crystal & space group & system & method & remark & ΔE$_{sub}$ [eV] \\
\hline
Ag$_2$Zr & I4/mmm & titanium replacing zirconium, 1-in-9 replacement & MACE-MPA-0 (machine-learned potential) & - & 0.4 \\
FeZr$_3$ & P4/mmm & manganese replacing iron, 1-in-8 replacement & MACE-MPA-0 (machine-learned potential) & - & 0.1 \\
rock-salt InP & Fm-3m & S substituting for P, 1 in 16 & PET-OMAD-S (machine-learned potential) & - & -1.3 \\
orthorhombic Ta$_3$N$_5$ & - & rhenium replacing tantalum (site 2 of 2), 1-in-18 replacement & SevenNet-l3i5+D3(BJ) (machine-learned potential) & - & 3.9 \\
GeSi$_7$ & Pmn2$_1$ & phosphorus replacing germanium, 1-in-4 replacement & PET-OMat-S (machine-learned potential) & - & 0.1 \\
Cu$_3$AsS$_4$ & I$\bar{4}$2m & selenium replacing arsenic, 1-in-4 replacement & GGA-PBEsol & - & 1.3 \\
powellite (MoCaO$_4$) & - & zinc replacing molybdenum, 1-in-4 replacement & HSE & doubtful: it includes the strain energy of another functional's geometry & 10.4 \\
Rh2Al5 & P63/mmc & Cd substituting for Al (next to 6 Al and 6 Rh), 1 in 20 & GGA-PBEsol & - & 1.7 \\
YZnNiGe2 & I-4m2 & La substituting for Y, 1 in 5 & HSE & - & -0.1 \\
monoclinic MgPbSn2Te4 (magnesium lead tin telluride) & P2/m, No. 10 & bismuth atom occupying a lead lattice site, on 1 of 4 sublattice sites & r²SCAN & doubtful & 1.0 \\
RuOsP$_4$ & P2/m & manganese replacing ruthenium, 1-in-8 replacement & r²SCAN & - & 1.0 \\
TiZrSe$_4$ & P2/m & tin replacing selenium (next to 1 Ti and 2 Zr), 1-in-16 replacement & SevenNet-0 (machine-learned potential) & doubtful: it includes the strain energy of another functional's geometry & 1.6 \\